Simulation summary

NiCu4Zn (C2) by r2SCAN → density 9.09 g/cm³, energy above competing phases 31 meV/atom, cohesive energy 3.67 eV/atom, states at Fermi level 0.34 per eV per atom
GaAl2Sb3 (Cc) by r2SCAN+rVV10 → density 4.67 g/cm³, energy above competing phases 3 meV/atom, cohesive energy 3.36 eV/atom
caesium ferrate (#62) by r2SCAN+U → density 4.36 g/cm³
LiNbO3-type gallium iron oxide (#161) by r2SCAN+U+rVV10 → density 5.85 g/cm³, energy above competing phases 22 meV/atom; vs observed: FeGaO3 (phase not stated): density = 5.53 g/cm³ (Ga(2-x)Fe(x)O3 with x about 1, orthorhombic)
MoNbO4 (#2) by r2SCAN → density 6.14 g/cm³, energy above competing phases 15 meV/atom, cohesive energy 6.37 eV/atom
Hg3O2F2 (P42/mbc) by r2SCAN → density 8.76 g/cm³, energy above competing phases 109 meV/atom, cohesive energy 2.09 eV/atom
SnCo2Sc2 (#127) by r2SCAN → density 6.29 g/cm³, energy above competing phases 90 meV/atom, cohesive energy 4.52 eV/atom, states at Fermi level 0.53 per eV per atom
Zn4Be3H4Te5 (P1) by r2SCAN+rVV10 → density 4.84 g/cm³, cohesive energy 2.86 eV/atom
Ca5Mn11BeZnP12 (P1) by r2SCAN → density 3.64 g/cm³, energy above competing phases 44 meV/atom, cohesive energy 3.91 eV/atom
MoNbTi (#107) by r2SCAN → density 7.84 g/cm³, energy above competing phases 39 meV/atom, cohesive energy 5.64 eV/atom, states at Fermi level 1.35 per eV per atom
germanium (#138) by r2SCAN+rVV10 → density 5.19 g/cm³, energy above competing phases 47 meV/atom, cohesive energy 4.01 eV/atom; vs observed: Ge (Fd-3m): density = 5.33 g/cm³ (300 K), cohesive energy = 3.87 eV per atom (0 K)
RbHf3TiN5 (P3m1) by r2SCAN → density 9.19 g/cm³, energy above competing phases 93 meV/atom, cohesive energy 6.46 eV/atom, states at Fermi level 0.19 per eV per atom
ordered TiGe0.5Si1.5 (#38) by r2SCAN → density 4.77 g/cm³, energy above competing phases 49 meV/atom, cohesive energy 5.03 eV/atom, states at Fermi level 0.24 per eV per atom
Fe9Si12B3O40NH8 (#1) by r2SCAN+U+rVV10 → density 2.51 g/cm³, energy above competing phases 43 meV/atom
Nb6O (P42/mnm) by r2SCAN → density 8.20 g/cm³, energy above competing phases 78 meV/atom, cohesive energy 6.48 eV/atom, states at Fermi level 0.62 per eV per atom
LiP3 (#151) by r2SCAN+rVV10 → density 2.10 g/cm³, energy above competing phases 95 meV/atom, cohesive energy 3.33 eV/atom
stannite Cu2HgSiTe4 (I-42m) by PBEsol → density 6.59 g/cm³, energy above competing phases 3 meV/atom, states at Fermi level 0.01 per eV per atom; vs observed: density = 6.551 g/cm³ (stannite, 300 K, X-ray)
calcium orthoarsenate (#15) by r2SCAN → density 4.06 g/cm³, energy above competing phases 11 meV/atom, cohesive energy 5.16 eV/atom; vs observed: Ca3(AsO4)2 (phase not stated): density = 3.62 g/cm³ (298 K, amorphous powder)
AuCa (#62) by r2SCAN → density 7.84 g/cm³, energy above competing phases -45 meV/atom, cohesive energy 3.60 eV/atom, states at Fermi level 0.48 per eV per atom
Mn5Y6CaO18 (#4) by r2SCAN+U → density 5.40 g/cm³, energy above competing phases 41 meV/atom
ordered Cd0.5Zn0.5BeTe2 (#7) by r2SCAN+rVV10 → density 5.53 g/cm³, energy above competing phases 18 meV/atom, cohesive energy 3.06 eV/atom
TiCu4In5 (Cmmm) by r2SCAN → density 8.05 g/cm³, energy above competing phases 149 meV/atom, cohesive energy 3.20 eV/atom, states at Fermi level 0.44 per eV per atom
Fe3Ta2Ge2 (#160) by r2SCAN → density 11.71 g/cm³, energy above competing phases 98 meV/atom, cohesive energy 5.52 eV/atom
PdK2As2 (#63) by r2SCAN+rVV10 → density 3.82 g/cm³, energy above competing phases 18 meV/atom, cohesive energy 3.08 eV/atom